{"compound": "reaction MoO2(acac)2* → MoO2(CH3C(O)CC(CH3)O)(acac)* + H* on Mo(110) precovered with 1.1 acac per nm²", "system": "1.75 nm² cell, acac: acetylacetonate", "method": "rev-vdW-DF2", "remark": "the barrier may be far too high, as the path may not begin at the reactant's lowest pose; the search may have missed a lower arrangement of the layer", "C-H distance in the transition state (breaking bond) [Å]": 1.56, "magnitude of the transition state's imaginary frequency (rigid slab) [cm-1]": 1119, "net Bader charge on the adsorbate in the transition state [e]": -2.90, "zero-point correction to the forward barrier [eV]": -0.14}
{"compound": "GaN model cluster Ga(OH)2(H2O)-NHGa(OH)2(H2O) at the first transition state of its gallium–nitrogen bond cleavage by HBr in aqueous medium", "system": "3 further explicit waters, etchant at 1 mol/L, its parts already together, a path on which the metal first binds the new group; at this point: Ga-Br forms", "method": "B3LYP-D4/C-PCM", "magnitude of the imaginary frequency [cm-1]": 35}
{"compound": "one Hf_Si substitutional defect in the outermost atomic plane of the h-MoSi2(10-11) surface with Si termination", "method": "r²SCAN+rVV10 on rescaled rev-vdW-DF2 geometries", "remark": "the same calculation in rev-vdW-DF2 missed its lab check on pure metals", "substitution energy (Hf taken from solid Hf, Si returned to solid Si) [eV]": -0.13, "segregation energy (from the like site 4.5 Å deep, negative if this site is favored) [eV]": -1.56}
{"compound": "InAl3P4", "space_group": "P-43m", "system": "Co at the In position, ordered alloy, at the chemical-potential limit that minimizes the defect formation energy, μ_Co = -0.53 eV and μ_In = -0.24 eV referenced to the elements", "method": "r²SCAN with HSE06 band edges", "remark": "not checked against measurements", "formation energy with Fermi level at valence band top (charge +2) [eV]": 1.76, "formation energy with Fermi level at valence band top (charge +1) [eV]": 1.69, "formation energy with Fermi level at valence band top (charge 0) [eV]": 2.07, "formation energy with Fermi level at valence band top (charge -1) [eV]": 2.74, "formation energy with Fermi level at valence band top (charge -2) [eV]": 5.25, "formation energy with Fermi level in mid gap [eV]": 1.54}
{"compound": "an extra Rh atom in amorphous sp²-bonded BN", "system": "charge +1, Fermi level at mid-gap, mean over cells' lowest sites", "method": "DD-PBE0 on r²SCAN geometries", "remark": "not checked against measurements; the glass is a bond-switching model; the guest binds to a flaw of the glass in some cells; the glass settled further in some cells", "solution energy (against a free Rh atom) [eV]": -3.34}
{"compound": "HfS2 (P-3m1) with P on 5.56% of the S sites (1.7×10²¹ cm⁻³)", "system": "bulk layered material, ordered neutral dopants, lattice constants fixed at pristine r2SCAN+rVV10 values, SOC neglected", "method": "HSE06 on r²SCAN+rVV10 geometries", "remark": "not checked against measurements; the valence band edge is ill-defined", "theoretical mean energy of the minority-spin impurity band in the gap (above the valence band edge) [eV]": 0.69, "theoretical bottom of the minority-spin impurity band in the gap (above the valence band edge) [eV]": 0.52, "theoretical top of the minority-spin impurity band in the gap (above the valence band edge) [eV]": 1.05, "filling of the minority-spin impurity band in the gap [%]": 0.0, "share on P of the minority-spin impurity band in the gap [%]": 34, "share on P's neighbors of the minority-spin impurity band in the gap [%]": 25}
{"compound": "diamond cubic silicon", "space_group": "Fd-3m", "system": "substitutional Au impurity adjacent to Na in an interstitial position, charge -1, spin 1/2, about C1 symmetry, nucleus: Si with 3 Si at 2.32 to 2.40 Å, 1 Au at 2.46 Å and 1 Na at 2.76 Å, 3.85 Å from the atom with the most spin", "method": "DD-PBE0 on HSE06 geometries", "remark": "rough, as it's sensitive to the k-mesh; the isotropic part lacks core polarization", "isotropic ²⁹Si hyperfine coupling a [MHz]": -30.5, "axial ²⁹Si hyperfine coupling b (A∥ = a + 2b) [MHz]": -7.83}
{"compound": "clean AlAs(110)", "system": "reaction H2S(g) → SH* + H* (dissociative adsorption; SH goes to the Al atom and H to the As atom) at two bonded surface atoms (bare Al and bare As), 1.36 nm² cell", "method": "r²SCAN+rVV10", "remark": "this method missed its lab check on barriers", "activation barrier (from the adsorbed state) [eV]": 0.89, "transition-state energy (relative to the separated reactants) [eV]": -0.21, "reverse barrier [eV]": 1.08}
{"compound": "Br-covered ZrN(100) at a coverage of 2.4 Br atoms/nm², starting from the clean surface", "system": "removal of one surface atom as ZrBr(g), 0.84 nm² surface cell", "method": "rev-vdW-DF2//r²SCAN+rVV10", "remark": "not checked against measurements; an upper bound", "removal energy (at the easiest site found, with any ligands taken from the surface) [eV]": 8.87}
{"compound": "silica", "space_group": "P41212", "system": "α-cristobalite, shear on (011) along [100], other stresses relaxed", "method": "r²SCAN", "true shear stress (at 21% shear strain) [GPa]": 7.06, "true shear stress (at 24.5% shear strain) [GPa]": 8.19, "true shear stress (at 28% shear strain) [GPa]": 9.36, "true shear stress (at 31.5% shear strain) [GPa]": 10.6, "true shear stress (at 35% shear strain) [GPa]": 11.9, "true shear stress (at 38.5% shear strain) [GPa]": 13.4}
{"compound": "clean Ru(0001)", "system": "band of the symmetric C-H stretch of CH2 bonded to C and three Ru (one mode per cell) at the reacting site before the step Et* → CH2=CH2* + H* (earlier: Et is adsorbed alone), cell area 1.0 nm²", "method": "r²SCAN+rVV10", "mean length of the stretching bonds [Å]": 1.152, "Cartesian force constant between the bond's two atoms (along the bond) [eV/Å²]": 17.4}
{"compound": "reaction Ir(cod)(Cp)* → Ir(cod)* + (Cp)* on Ir(111) precovered with 5.6 NH per nm²", "system": "1.61 nm² cell, cod: 1,5-cyclooctadiene", "method": "RPBE//rev-vdW-DF2", "remark": "the layer has a lower arrangement that the search missed; the search may have missed a lower arrangement of the layer; the saddle is mainly another motion than the bond's breaking; the reactant is unbound in this method, so this means little", "activation barrier from the adsorbed reactant [eV]": 2.59}
{"compound": "O3 adsorbate on chlorinated α-Al2O3(0001) with σ(terminal Cl) = 5.1 nm⁻² and σ(bridging OH) = 5.1 nm⁻²", "system": "undissociated, 0.73 molecules/nm²", "method": "RPBE-D3//r²SCAN+rVV10", "remark": "not checked against measurements", "adsorption energy (negative if bound) [eV]": -0.20}
{"compound": "gaseous IrOF3", "system": "name: trifluorooxoiridium", "method": "binary-encounter-Bethe (BEB) theory on Hartree-Fock orbitals with an ωB97M-V threshold", "remark": "not checked against measurements", "total electron-impact ionization cross section at 12 eV [Å²]": 0.00315, "total electron-impact ionization cross section at 15 eV [Å²]": 0.162}
{"compound": "clean Si(001)-2×1 with −1.5% in-plane biaxial strain", "system": "neutral N atom on Si's site, 2.29 nm² surface cell", "method": "HSE06-D3(BJ)//r²SCAN+rVV10", "remark": "r2SCAN+rVV10 missed its lab check; includes a rearrangement of the surface; its electronic state is in doubt; the dopant has lost some of that site's bonds", "segregation energy from the ninth atomic layer to the second atomic layer (negative if favourable) [eV]": -0.87}
{"compound": "one additional S atom incorporated in an amorphous Ta2N matrix", "system": "in a single cell, at the most stable site, nearest Ta atoms at 2.57, 2.57, 2.58, 2.62, 2.66, 2.66 Å, bare DFT energy without ZPE", "method": "r²SCAN", "remark": "not checked against measurements; a most stable site has a host atom moved to another place, and a lower one may have been missed; a learned potential made the glass", "solution energy at the most stable site (per atom, from triplet S2 gas) [eV]": -2.70}